r²SCAN+rVV10 predicts that acetylacetone (enol) adsorbed on amorphous SiO2 with 4.1 OH per nm² (not dissociated, surface concentration 0.69E14 cm-2) (remark: one small patch, and a learned potential made the glass; the surface is metastable, as it has a lower form) has a total Bader charge summed over the adsorbate atoms, net of nuclear charge of 0.04 e and a shift in the local vacuum level above the surface upon adsorption of -0.14 eV.

r²SCAN with half a core hole gives an O atom (neighbours Ga at 1.87 Å (which has 4 O), Zn at 1.90 Å (3 O), Zn at 1.99 Å (4 O), In at 2.36 Å (5 O); 2.94 Å from the defect) at an O vacancy (charge +2; the missing O was bonded to 1 Ga and 2 Zn; nearest metals Zn at 2.6 Å, Zn at 2.8 Å, Zn at 2.9 Å, Ga at 2.9 Å and Ga at 3.5 Å) in glassy InGaZnO4 (1 eV broadening, energies calibrated against the measured ZnO peak) (remark: not checked against measurements; a learned potential made the glass) a peak absorption cross section at the oxygen K edge (1st peak out of 3) of 1.09 Mb, an O K-edge XAS peak cross-section (peak 2 of 3) of 0.92 Mb and an O K-edge XANES intensity at the top of peak 3 of 3 (as a cross section) of 0.83 Mb.

r²SCAN on r²SCAN+rVV10 geometries predicts that intact adsorbed GaEt3 on amorphous HfO2 with 6.7 OH per nm² (coverage 0.84 per nm²) (remark: one small patch, and a learned potential made the glass) has a change in the vacuum energy level from the adsorbate-free to the adsorbate-covered surface of 0.51 eV.

PBEsol gives ruthenium (Ru) [P63/mmc, No. 194] ((0001)[1-100] shear test under a steady hydrostatic tensile preload of 2 GPa, otherwise free to deform, stress and strain zeroed after preloading) (remark: not checked against measurements) an ideal shear strength τ_max (first peak of true stress vs. strain) of 18.1 GPa and an engineering shear strain at peak shear stress of 12.2 %.